Simulation summary

Within PBEsol+SOC + Landauer transport, P at the Σ9 symmetric tilt GB in bcc W with boundary plane (114) and tilt axis [1-10] (interstitial, 1.17 solute atoms per nm²) (remark: the same calculation in r2SCAN missed its lab check on pure metals' clean boundaries; may not be converged) is found to have an additional specific resistance due to the solute of 0.040 fΩ m², an area-normalized resistance of 1.64 fΩ m², a mean electron reflection probability of 56.9 % and an area-normalized Landauer conductance of 0.3478 ×10¹⁵ S/m².
Within PBEsol on r2SCAN geometries, gallium diffusing by the vacancy mechanism in cubic NZr [Fm-3m, cubic] (on N's site, paired with a vacancy of N) (remark: not checked against measurements) is found to have an impurity–vacancy binding energy (positive if attractive) of 0.18 eV.
Within HSE06 on r2SCAN geometries, Ga replacing As at the Ga-core 60-degree full dislocation in cubic AsGa [F-43m, cubic] (Burgers vector 1/2⟨110⟩, line along ⟨110⟩, glide plane (111), core structure: glide set, with a 5/7 ring and a single period, one defect per 16.0 Å of line) (remark: not checked against measurements; includes the potential of a charged line, which depends on the cell) is found to have a (0/-2) transition level above the bulk valence band maximum for the defect at the dislocation core of 0.58 eV.
Within r²SCAN, an O atom (bonded to 1 In and 2 Ga; 2.87 Å from the defect) at an O vacancy holding one H (charge -1; as H on metal; the missing O was bonded to 2 In and 1 Ga; nearest metals Ga at 1.9 Å, In at 2.3 Å, In at 2.5 Å, In at 3.6 Å and Ga at 3.7 Å) in amorphous In-Ga oxide (In:Ga = 1:1) (remark: not checked against measurements; a learned potential made the glass; it may ionize in a larger cell; metals trap two of the electrons, and in HSE06 such forms are almost never as stable as charge +1; without the cell's charged background, about 0.2 eV higher per unit of positive charge; with the core hole its sign may differ) is found to have an initial-state contribution to the O 1s binding energy shift from the average over O atoms in the defect-free film of 0.04 eV and a change in the atom's initial-state O 1s binding energy on introducing the defect of 0.01 eV.
A titanium–hydrogen defect pair (Ti_Hf–H_i) in m-HfO2 (net spin 0 μB at charge -1 and 1 μB at charge -2, in a metastable form at charge -1) was studied in HSE06 + one-dimensional multiphonon theory (remark: one charge is never the lowest (negative U); the pair isn't bound at some charges; depends on where the coupling is taken; such values missed their lab check badly, and real capture can be far faster), where its electron trapping cross-section at room temperature, direct multiphonon mechanism, trap charge -1 before capture equals 1.9e-18 cm², its electron trapping cross-section at 150 K, direct multiphonon mechanism, trap charge -1 before capture equals 3.2e-19 cm², its electron trapping cross-section at 450 K, direct multiphonon mechanism, trap charge -1 before capture equals 5.5e-18 cm², its direct multiphonon electron capture coefficient at room temperature for the defect in charge state -1 equals 1.8e-11 cm³/s and its Eσ for electron capture near 300 K, initial charge state q = -1 equals 0.07 eV.
The Al_Mo-B_i pair in cubic Mo [Im-3m, cubic] (108-site supercell) was studied in r²SCAN, where its Al–B distance in the lowest-energy configuration found equals 4.77 Å.
the MoO(NH2)3Cl···NH3 precursor complex on the gas-phase protolysis pathway to MoO(NH2)4 + HCl (singlet) was studied in r2SCAN-D4//ωB97X-D3(BJ) (remark: not checked against measurements), where its enthalpy minus the summed enthalpies of the isolated reactants, all at 298 K equals -36.4 kJ/mol.
Within r2SCAN+rVV10, a free-standing (-111) film of 6 cation layers cut from monoclinic (P21/c) HfO2 (2×1 cell, bare, doped with 1 Si for Hf per 87 Å² cell, dopants in the second cation layer) (remark: not checked against measurements) is found to have an average bond-vector distortion on doping, cation layer 1 counted from the dopant side of 0.08 Å, an average bond-vector distortion on doping, cation layer 2 counted from the dopant side of 0.16 Å, an average bond-vector distortion on doping, cation layer 3 counted from the dopant side of 0.07 Å, an average bond-vector distortion on doping, cation layer 4 counted from the dopant side of 0.03 Å, an average bond-vector distortion on doping, cation layer 5 counted from the dopant side of 0.01 Å and an average bond-vector distortion on doping, cation layer 6 counted from the dopant side of 0.00 Å.
Mg-Si co-doped wurtzite AlN with 16.7% Mg and 16.7% Si on the cation sites ((0001) film at +3% biaxial strain, one quasi-random Al32Mg8Si8N48 cell, lowest unconstrained path found for polarization reversal in 48 formula units) was studied in r2SCAN+rVV10, where its volume per cation at the transition state equals 21.87 Å³, its axial ratio c/a at the transition state equals 1.527 and its calculated energy band gap (at the transition state) equals 3.16 eV.
Within r2SCAN+rVV10, the etch step COF2(g) → COF (on 1 Al and 1 N) + F (on 1 Al), with the surface's Al-N formed, and Al-N parted (COF2 breaking its C-F bond) on bare (10-10) surface of AlN (0.93 nm² cell) (remark: not checked against measurements; crowded by its periodic images) is found to have an energy of the product state with respect to the non-interacting reactants of -5.23 eV.
Within ωB97M-V//ωB97X-D3(BJ), the gas-phase ligand exchange WO2Cl2 + SiF4 → WO2ClF + SiClF3 (remark: not checked against measurements) is found to have an enthalpy of reaction at 298 K of 49.3 kJ/mol, a ΔGr at 1 bar and 100 °C of 42.3 kJ/mol, a ΔGr at 1 bar and 200 °C of 40.3 kJ/mol, a ΔGr at 1 bar and 300 °C of 38.2 kJ/mol and a ΔGr at 1 bar and 400 °C of 36.2 kJ/mol.
Within RPBE, diffusion of the interstitial F along the (131) twin boundary in C54 TiSi2 (with a the shortest axis and c the longest) (remark: not checked against measurements; some host atoms leave their sites in the lowest form) is found to have a segregation energy of the defect from the TiSi2 lattice interior (negative = trapped at the boundary) of -0.97 eV.
the Ge-Ge bond scission of the Ge model cluster GeH2(OH)-GeH3 by H3O⁺-mediated acid hydrolysis in water (3 further explicit waters, etchant at 1 mol/L, direct path with no adduct) was studied in ωB97M-V/SMD//B3LYP-D4 (remark: this method missed its lab check; the change with temperature is unreliable; probably too high, as the hydronium must stay beside the bond; ωB97M-V's barriers for Ge and SiGe are far above those from measured etch rates), where its largest free energy barrier at 80 °C measured from the reactants or any preceding minimum equals 191.1 kJ/mol, its common logarithm of the transition-state theory (TST) rate per bond per second in 1 molar etchant at 80 °C equals -15.4, its largest free energy barrier at 160 °C measured from the reactants or any preceding minimum equals 206.2 kJ/mol and its common logarithm of the transition-state theory (TST) rate per bond per second in 1 molar etchant at 160 °C equals -11.9.
the reaction AlH(CH3)2* → Al(CH3)2* + H* on Al-terminated RuAl(100) precovered with 1.9 dmbd per nm² (1.61 nm² cell, dmbd: 2,3-dimethylbutadiene) was studied in rev-vdW-DF2 (remark: this method puts whole depositions too far uphill; the program warned about an electronic state), where its reaction energy with each species adsorbed separately equals 0.35 eV.
Within HISS, an interfacial O-vacancy–NH complex at the a-HfO2/1L-WS2 interface (1.1 Å into the amorphous HfO2 from interface 1) (remark: one site in one model; not checked against measurements) is found to have an energy released on binding a free NH radical (positive if bound), charge +1 throughout of 4.23 eV.
Within DD-PBE0 on HSE06 geometries, Bi on Ge's site next to P on Ge's site in diamond-cubic Ge [Fd-3m] (at the measured lattice, charge +1, spin 1/2, about Cs symmetry, nucleus: Ge with 3 Ge at 2.43 Å and 1 Bi at 2.70 Å, 4.48 Å from the atom with the most spin) (remark: this charge is never the stable one) is found to have a ∫(ρ↑ − ρ↓) dV over the atom's Voronoi cell of 0.057 electrons.